Simulation summary

MgInGaSe4 (I-4) / r2SCAN+rVV10 / Se c-axis RMS displacement at 298 K 0.112 Å / 298 K rms displacement ⟨u_⊥c²⟩^(1/2) of selenium atoms 0.110 Å
SrMgV(PO4)2 (P-1) / r2SCAN+U / r.m.s. amplitude of vibration of oxygen parallel to the a axis at 298 K 0.089 Å / rms displacement of O along the b axis at 298 K 0.097 Å / O c-axis RMS displacement at 298 K 0.096 Å
Y3BiRu4O14 (R-3m) / r2SCAN / Y c-axis RMS displacement at 298 K 0.086 Å / 298 K rms displacement ⟨u_⊥c²⟩^(1/2) of yttrium atoms 0.076 Å / Bi c-axis RMS displacement at 298 K 0.057 Å / 298 K rms displacement ⟨u_⊥c²⟩^(1/2) of bismuth atoms 0.092 Å / Ru c-axis RMS displacement at 298 K 0.053 Å / 298 K rms displacement ⟨u_⊥c²⟩^(1/2) of ruthenium atoms 0.052 Å
BaCr2(P2O7)2 (P-1) / r2SCAN+U / r.m.s. amplitude of vibration of phosphorus parallel to the a axis at 298 K 0.067 Å / rms displacement of P along the b axis at 298 K 0.065 Å / P c-axis RMS displacement at 298 K 0.065 Å / r.m.s. amplitude of vibration of oxygen parallel to the a axis at 298 K 0.088 Å / rms displacement of O along the b axis at 298 K 0.086 Å / O c-axis RMS displacement at 298 K 0.086 Å